DFT results

DFT-r2SCAN run on AgPd₂Zn (space group No. 123), started as P4/mmm finished: ΔH_f = -0.39 eV per atom
DFT-r2SCAN run on ordered MgSe₀.₁₂₅Te₀.₈₇₅ (space group No. 42), +1.5% biaxial strain in the (100) plane finished: m_e* = 0.21 m_e
DFT-r2SCAN run on Ba₂ZnO₃ (space group No. 164) finished: directional harmonic mean hole mass ⟨1/m_h*⟩⁻¹ = 0.985 m_e
DFT (LDA) run on Sn3CdS4 (space group Pm-3m) finished: electronic density of states near the Fermi level (within about 0.2 eV) = 0.167 states/eV per atom
SevenNet-l3i5 (machine-learned potential) run on Sr2AlNbO6 (space group Fm-3m) finished: longitudinal sound velocity v_l (polycrystalline) = 7.396 km s⁻¹, v_t (polycrystal) = 4.171 km s⁻¹, θ_D^el = 599.4 K
PET-MAD-S 1.6 (machine-learned potential) run on In₅GaAlN₇ (space group No. 160), -1.5% uniaxial strain along [0001], other dimensions held finished: strain-induced change in total energy = 3.435 meV per atom, uniaxial tensile stress (negative in compression) = -6.447 GPa
PET-OMat-S (machine-learned potential) run on V₂Mn (space group No. 164) finished: ΔH_f = -0.22 eV per atom
DFT-HSE06 run on ordered Si₀.₅Ge₀.₅ (space group No. 164) finished: calculated band gap = 1.14 eV [experiment: Si0.5Ge0.5 (alloy, amorphous): optical gap = 1.45 eV (film, hydrogenated a-Si,Ge:H, about 50 at.% Ge, glow discharge, Tauc plot)]
DFT-PBEsol run on Ag₂GeSiTe₄ (space group No. 5) (remark: doubtful: the gap is so narrow that the bands may be crossed or inverted) finished: calculated band gap = 0.10 eV
r2SCAN+D3(BJ) run on Hf₃Te₂ (space group No. 139), +1.2% biaxial strain in the (001) plane finished: electronic density of states near the Fermi level (within about 0.2 eV) = 0.439 states/eV per atom, strain-induced change in total energy = 5.095 meV per atom, average in-plane stress (σ_xx + σ_yy)/2 (tensile > 0) = 2.565 GPa
DFT-r2SCAN run on SrCuGe₃ (space group No. 107) finished: electronic density of states near the Fermi level (within about 0.2 eV) = 0.209 states/eV per atom
DFT-PBEsol run on Nb₁₅Cr (space group No. 65) finished: electronic density of states near the Fermi level (within about 0.4 eV) = 1.335 states/eV per atom
r2SCAN+rVV10 run on TiW₂Re₄ (space group No. 107) finished: electronic density of states near the Fermi level (within about 0.2 eV) = 0.732 states/eV per atom
DFT-r2SCAN run on Ag₂CdGeSSe₃ (space group No. 38) finished: m_e* = 0.08 m_e
PET-OMAD-S (machine-learned potential) run on Cu₆PbWSe₈ (space group No. 216) finished: B_0 = 51 GPa
r2SCAN+rVV10 run on NbMnSb (space group No. 129) finished: electronic density of states near the Fermi level (within about 0.2 eV) = 0.721 states/eV per atom
DFT-HSE06 run on CoRh3Cu4Al8 (space group Imm2), +1.5% biaxial strain in the (001) plane, other dimensions held finished: electronic density of states near the Fermi level (within about 0.4 eV) = 0.087 states/eV per atom
rVV10 run on C10H14O4Pt (space group P-1), at 4 GPa (remark: doubtful) finished: directional harmonic mean hole mass ⟨1/m_h*⟩⁻¹ = 1.467 m_e
PET-MAD-S 1.6 (machine-learned potential) run on Cd₄SSe₂Te (space group No. 160) finished: C44 = 13.61 GPa, Poisson's ratio (Voigt–Reuss–Hill average) = 0.351, longitudinal sound velocity v_l (polycrystalline) = 3.520 km s⁻¹, v_t (polycrystal) = 1.688 km s⁻¹, θ_D^el = 183.0 K
DFT-PBEsol run on Zr₈Cr (space group No. 139) finished: mean atomic volume = 20.8 A^3/atom
PET-OMat-S (machine-learned potential) run on Cu₃As (space group No. 221) (remark: doubtful: the cell is unstable against strain in DFT) finished: C11 = 153.3 GPa, C12 = 7.36 GPa, C44 = -4.58 GPa
GW (G0W0@r2SCAN) run on Nb₂MoO₈ (space group No. 35) finished: calculated direct gap E_g,dir = 3.114 eV
CAM-B3LYP run on MnBeSe₂ (space group No. 122) (remark: not the ground state) finished: magnetic moment = 1.25 Bohr magnetons per atom
DFT-PBEsol run on MgCd2Zn2O5 (space group P1), P1 order finished: m_e* = 0.11 m_e
MVS run on Sb₂Te₂Se (space group No. 71) finished: R(589 nm) = 56.05 %, k (589 nm) = 3.321, optical constant n at 193 nm = 0.985, k (193 nm) = 1.395
r2SCAN+SOC run on Zr₅TaRu₈Ga₂ (space group No. 10) finished: electronic density of states near the Fermi level (within about 0.4 eV) = 0.284 states/eV per atom
HSE06+D3 run on C₅H₈S₃ (space group No. 15) finished: m_e* = 2.32 m_e
DFT-r2SCAN run on CsRbAg₆Te₄ (space group No. 12), -0.8% uniaxial strain along [001] finished: strain-induced change in total energy = 0.104 meV per atom, uniaxial tensile stress (negative in compression) = -0.106 GPa
DFT-HSE06 run on Ba₂NiCu₃Si₂ (space group No. 156) finished: B_0 = 63 GPa
rev-vdW-DF2 run on OsCl₄ (space group No. 65), +1% biaxial strain in the (001) plane finished: mean atomic volume = 23.6 A^3/atom
DFT-r2SCAN run on NiPt₃Te₄ (space group No. 69) finished: ΔH_f = -0.24 eV per atom
SOGGA11 run on Ti₄CoAl₃ (space group No. 8) (remark: doubtful: it includes the strain energy of another functional's geometry) finished: ΔH_f = -0.23 eV per atom